With r²SCAN on HSE06 geometries, we obtain for a Mg–Ag defect pair (Mg_Zn–Ag_Zn) in zinc(II) oxide (charge 0, spin 1/2, about C1 symmetry, nucleus: Zn with 4 O at 1.96 to 1.99 Å, 3.06 Å from the atom with the most spin) (remark: the isotropic part lacks core polarization) an isotropic ⁶⁷Zn hyperfine coupling a of -6.33 MHz and an axial ⁶⁷Zn hyperfine coupling b (A∥ = a + 2b) of 0.92 MHz.

Calculations on Zn on Al's site next to Zn on Al's site in wurtzite AlN (P63mc) (charge -1, spin 1/2, about Cs symmetry, nucleus: Zn with 4 N at 1.97 to 2.10 Å, part of the defect, 2.1 Å from the atom with the most spin) with DD-PBE0 on HSE06 geometries (remark: the isotropic part lacks core polarization) yield an isotropic ⁶⁷Zn hyperfine coupling a of -38.8 MHz and an axial ⁶⁷Zn hyperfine coupling b (A∥ = a + 2b) of 7.58 MHz.

Calculations on a substitutional Zn impurity at the Sn site in cassiterite (stannic oxide) (charge +2, spin 2, about C2v symmetry, nucleus: Zn with 4 O at 1.93 to 2.08 Å, part of the defect, 2.33 Å from the atom with the most spin) with HSE06 (remark: a lower, rearranged state exists; the isotropic part lacks core polarization) yield an isotropic ⁶⁷Zn hyperfine coupling a of -9.08 MHz and an axial ⁶⁷Zn hyperfine coupling b (A∥ = a + 2b) of 0.75 MHz.

Calculations on S on Si's site next to Zn on Si's site in diamond cubic Si (Fd-3m) (charge +1, spin 1/2, about Cs symmetry, nucleus: Zn with 3 Si at 2.34 to 2.41 Å and 1 S at 2.59 Å, part of the defect, 2.41 Å from the atom with the most spin) with r²SCAN on HSE06 geometries (remark: probably depends on the cell's size; the isotropic part lacks core polarization) yield an isotropic ⁶⁷Zn hyperfine coupling a of -13.1 MHz and an axial ⁶⁷Zn hyperfine coupling b (A∥ = a + 2b) of 8.07 MHz.

Calculations on a Zn–Sc defect pair (Zn_Ga–Sc_Ga) in gallium(III) nitride (charge 0, spin 1/2, about Cs symmetry, nucleus: Zn with 4 N at 1.97 to 2.22 Å, part of the defect, 2.22 Å from the atom with the most spin) with DD-PBE0 on HSE06 geometries (remark: the isotropic part lacks core polarization) yield an isotropic ⁶⁷Zn hyperfine coupling a of -46.2 MHz and an axial ⁶⁷Zn hyperfine coupling b (A∥ = a + 2b) of 7.26 MHz.

With HSE06, we obtain for a substitutional Zn impurity at the Ti site in anatase titania (I4_1/amd) (charge -1, spin 1/2, about C2v symmetry, nucleus: Zn with 6 O at 2.01 to 2.21 Å, part of the defect, 2.21 Å from the atom with the most spin) (remark: this charge is never the stable one; the isotropic part lacks core polarization) an isotropic ⁶⁷Zn hyperfine coupling a of -5.87 MHz and an axial ⁶⁷Zn hyperfine coupling b (A∥ = a + 2b) of -0.55 MHz.

With HSE06, we obtain for a vacancy–Zn defect pair (v_Al–Zn_Al) in sapphire (aluminium oxide) (charge -1, spin 3/2, about C1 symmetry, nucleus: Zn with 6 O at 1.93 to 2.18 Å, part of the defect, 4.69 Å from the atom with the most spin) (remark: the ground state is unsure; the isotropic part lacks core polarization) an isotropic ⁶⁷Zn hyperfine coupling a of -9.80 MHz and an axial ⁶⁷Zn hyperfine coupling b (A∥ = a + 2b) of 1.90 MHz.